Computed values

LAK on r2SCAN geometries run on low-density amorphous InGaZnO4 (5.24 g/cm³), In atom (bonded to 5 O at 2.03 to 2.47 Å), non-defective cell, melt-quench realization 6 (remark: such values missed their lab check, which had only other elements; a learned potential made the glass) finished: ¹¹⁵In NQCC (C_Q) = 224 MHz
harmonic transition-state theory on optB88-vdW//rev-vdW-DF2 run on elementary step CH3CH2OH* + * → CH3CHOH* + H* on Ir(111) (remark: the same calculation in rev-vdW-DF2 missed its lab check on barriers) finished: log10 k_fwd (s⁻¹) at 200 °C = 6.7, log10 k_fwd (s⁻¹) at 300 °C = 7.9, log10 k_fwd (s⁻¹) at 400 °C = 8.7, log10 of the backward rate constant in site⁻¹ s⁻¹ at 300 °C and unit coverages = 6.3, log10 γ at 300 °C, γ = reaction probability per gas-surface collision = -1.9
DFT (PBEsol) run on perovskite SrTiO3 with 1 La for Sr and 1 Sc for Ti in 8 formula units, one quasi-random cell, stress-free, space group R3, pseudocubic axes a ≤ b ≤ c, single domain at 0 K and fixed strain (remark: the same calculation in r2SCAN+rVV10 missed its lab check; a very soft mode makes the permittivity uncertain along one axis; the cell is polar, so this may be a frozen ferroelectric's response; omits the quantum motion that keeps real SrTiO3 non-polar) finished: mean static relative permittivity = 106, total (electronic + ionic) dielectric constant along a = 106, static permittivity εb = 106, static dielectric tensor component εcc = 106
r2SCAN with spin–orbit coupling + Boltzmann transport with a constant mean free path run on TaOsTe4 in Pmn21, r2SCAN structure, axes a < b < c (remark: not checked against measurements; without dispersion, so weakly bound layers or chains may lie too far apart) finished: Δρ⊥/ρ0 (orbital, averaged over three axes, Bλ = 100 T·nm) = 3.5 %, Δρ⊥/ρ0 (orbital, averaged over three axes, Bλ = 1000 T·nm) = 110 %, longitudinal orbital MR (three-axis average, field × mean free path = 100 T nm) = 0.98 %, longitudinal orbital MR (three-axis average, field × mean free path = 1000 T nm) = 11 %
transition-state theory on rev-vdW-DF2//r2SCAN+rVV10 run on pristine W(110), H2O adsorbed on a full inhibitor layer of acetylacetone (enol) (bound by Hacac → C5H7O2* + ½ H2; 2.7 per nm²), 1.48 nm² supercell, gas pressure 10 Pa (remark: r2SCAN+rVV10 missed its lab check on layers' densities and losses) finished: log10 θeq of the intact molecule at 250 °C, neglecting reactions = -10.1
DFT-LDA run on CaTiO3 with the perovskite structure, film orientation: (001), biaxial strain: -3%, SG: Pm, axes: pseudocubic, a ≤ b (remark: not checked against measurements; the cell is polar, so this may be a frozen ferroelectric's response) finished: P_ionic from formal oxidation states = 16.6 μC/cm²
transition-state theory on r2SCAN+rVV10 run on clean TiN(100) surface, reaction AlMe2(OiPr) → C5H12AlO* + H* (by C-H scission, with the H going to the surface's N; AlMe2(OiPr) = isopropoxodimethylaluminium), 1.16 nm² supercell, gas pressure 10 Pa (remark: this method missed its lab check on sticking probabilities) finished: log10 of the prefactor of the reaction from the adsorbed state in s⁻¹ at 250 °C = 12.0, log10(k/s⁻¹) from the adsorbed state at 250 °C = -0.2
rev-vdW-DF2 run on CH2CC adsorbed on Mo(321) finished: total net Bader charge summed over the adsorbate atoms = -1.45 e, adsorption-induced work function change at a coverage of one adsorbate per 1.11 nm² = 0.00 eV, largest harmonic frequency of the adsorbed species = 3023 cm⁻¹